Cd<sub>2</sub>HgS<sub>3</sub> (I-4m2), neutral Hg self-interstitial, (001) biaxial strain ε = +1%, 30-atom cell, relative to the pure elements by r2SCAN meta-GGA (remark: doubtful: it includes the strain energy of another functional's geometry) → defect formation energy 2.45 eV
NiSi2 (I4/mcm), neutral C interstitial, under +0.8% of biaxial strain in the (001) plane, 24-atom cell, Si-rich by PET-OMat-S (machine-learned potential) → defect formation energy 2.21 eV
Zr<sub>2</sub>GeSiO<sub>8</sub> (P-4m2), neutral antisite Ge on the Zr sublattice, 24-atom cell, chemical potentials of the pure elements by AM05 (remark: doubtful: it includes the strain energy of another functional's geometry) → defect formation energy 5.75 eV
NbW<sub>2</sub>C<sub>2</sub>N (P3m1), neutral C self-interstitial, 24-atom cell, chemical potentials of the pure elements by DFT-LDA → defect formation energy 4.17 eV
ZrTiN<sub>2</sub> (R-3m), neutral Ti vacancy, 32-atom cell, chemical potentials of the pure elements by GGA-PBEsol → defect formation energy 4.07 eV
SrS<sub>2</sub> (I4/mcm), neutral S vacancy, S-rich limit, 24-atom supercell by GGA-PBEsol → defect formation energy 1.14 eV
Ge<sub>3</sub>Si<sub>5</sub> (P3m1), neutral Si vacancy (site 4 of 5), Si-rich limit, 32-atom supercell by MACE-MPA-0 (machine-learned potential) → defect formation energy 2.72 eV
C14 ScRu<sub>2</sub>, neutral Ru vacancy (site 1 of 2), Ru-rich limit, 36-atom supercell by r2SCAN meta-GGA (remark: doubtful: it includes the strain energy of another functional's geometry) → defect formation energy 1.77 eV
K₄PtNiH₄ (#123), V_K⁰ (5-fold site), 30-atom simulation cell, with respect to the elemental phases by GGA-PBEsol → defect formation energy 1.00 eV
Cd<sub>2</sub>Zn<sub>3</sub>SeTe<sub>4</sub> (Cm), neutral antisite Zn on the Cd sublattice (next to 3 Se and 1 Te), 30-atom cell, chemical potentials of the pure elements by GGA-PBEsol (remark: doubtful) → defect formation energy -0.01 eV
CuPt-ordered GaAlAs<sub>2</sub>, neutral antisite As on the Ga sublattice, 28-atom cell, chemical potentials of the pure elements by GGA-PBE → defect formation energy 1.89 eV
LiRh<sub>2</sub>Si<sub>2</sub> (P4/mbm), neutral Si vacancy, 30-atom cell, chemical potentials of the pure elements by PET-OMAD-S (machine-learned potential) → defect formation energy 1.50 eV
Ca<sub>3</sub>Ag<sub>3</sub>AsP<sub>2</sub> (P3), neutral P vacancy (next to 6 Ag and 3 Ca), 27-atom cell, chemical potentials of the pure elements by r2SCAN meta-GGA → defect formation energy 2.38 eV
SnC (P6<sub>3</sub>mc), neutral Sn vacancy (site 1 of 2), +0.8% biaxial (0001) strain, 32-atom supercell, Sn-rich conditions by MACE-MPA-0 (machine-learned potential) → defect formation energy 4.30 eV
InGa3Sb3As (Amm2), neutral Sb vacancy (next to 2 Ga and 2 In), 32-atom cell, from the pure elements by r2SCAN meta-GGA → defect formation energy 1.68 eV
BN (Fmm2), neutral H interstitial, under +0.75% of biaxial strain in the (010) plane, 24-atom cell, B-rich by PET-OMat-S (machine-learned potential) (remark: doubtful: it includes the strain energy of another functional's geometry) → defect formation energy 1.93 eV
ScInN2 (P4/mmm), neutral N vacancy (next to 4 In and 2 Sc), 32-atom cell, from the pure elements by SevenNet-l3i5+D3(BJ) (machine-learned potential) → defect formation energy 1.60 eV
WMoS<sub>3</sub>Se (P3m1), neutral S vacancy (site 1 of 3), 24-atom cell, chemical potentials of the pure elements by PBE+D3(BJ) → defect formation energy 3.52 eV
InGa<sub>3</sub>Al<sub>2</sub>P<sub>6</sub> (P3m1), neutral P vacancy (site 3 of 6), 36-atom cell, chemical potentials of the pure elements by GGA-PBE → defect formation energy 3.34 eV
Sn<sub>3</sub>Se<sub>2</sub>Te (P-3m1), neutral Se vacancy, 24-atom cell, chemical potentials of the pure elements by GGA-PBE (remark: doubtful: it includes the strain energy of another functional's geometry) → defect formation energy 1.99 eV
YScInN<sub>3</sub> (P3m1), neutral Y vacancy, 24-atom cell, chemical potentials of the pure elements by DFT-LDA (remark: doubtful: it includes the strain energy of another functional's geometry) → defect formation energy 9.10 eV
MgZn<sub>3</sub>O<sub>4</sub> (P3m1), neutral Zn vacancy (site 3 of 3), 32-atom cell, chemical potentials of the pure elements by GGA-PBEsol → defect formation energy 5.68 eV
ZrMoS3Te (P3m1), neutral Zr-on-Mo antisite, 24-atom cell, from the pure elements by PET-OMAD-S (machine-learned potential) (remark: doubtful: it includes the strain energy of another functional's geometry) → defect formation energy -1.68 eV
vacancy-ordered double perovskite Rb<sub>2</sub>SnBr<sub>6</sub> (Fm-3m), neutral Sn vacancy, 36-atom cell, chemical potentials of the pure elements by PET-OMat-S (machine-learned potential) (remark: doubtful: the cell's symmetry or starting geometry may have kept it from a lower structure) → defect formation energy 7.24 eV